Simulation summary

RPBE//rev-vdW-DF2 run on reaction MoO2(acac)2* → MoO2(CH3C(O)CC(CH3)O)(acac)* + H* on Mo(110) precovered with 9.1 O per nm², 1.75 nm² cell, acac: acetylacetonate (remark: the barrier may be too high, as the path starts above the reactants' lowest state) finished: activation energy (Ea) relative to the adsorbed reactant state = 1.33 eV, transition-state energy relative to the gas-phase reactant = 0.01 eV, ETS(covered) − ETS(clean), both relative to the gas phase = 2.05 eV
optB88-vdW//rev-vdW-DF2 run on H2O* → OH* + H* on Rh(211) already carrying 2.8 × 10¹⁴ CH2CHCH2/cm², slab area 1.07 × 10⁻¹⁴ cm² per cell (remark: the same calculation in rev-vdW-DF2 missed its lab check on clean surfaces' barriers) finished: activation energy (Ea) relative to the adsorbed reactant state = 0.73 eV, activation barrier for the back reaction starting from separately adsorbed products = 0.95 eV, ETS(covered) − ETS(clean), both relative to the gas phase = 0.21 eV
rev-vdW-DF2 run on reaction Ru(cymene)(chd)* → Ru(cymene)* + chd* on Ru(0001) precovered with 10.1 H per nm², 1.59 nm² cell, chd: 1,3-cyclohexadiene, cymene: p-cymene (remark: this method missed its lab check on clean surfaces' barriers; the layer rearranges into a higher form than its reference, and a lower one may exist; the search may have missed a lower arrangement of the layer; the path may rise further; only an estimate, as no saddle converged) finished: activation energy (Ea) relative to the adsorbed reactant state = 1.21 eV
RPBE//rev-vdW-DF2 run on Ir(CH2CHCH2)3* → Ir(CH2CHCH2)2(CH2CHCH)* + H* on Ir(111) already carrying 5.6 × 10¹⁴ CO/cm², slab area 1.61 × 10⁻¹⁴ cm² per cell (remark: the barrier may be too high, as the path starts above the reactants' lowest state; the reactant is unbound in this method, so this means little) finished: activation energy (Ea) relative to the adsorbed reactant state = 1.11 eV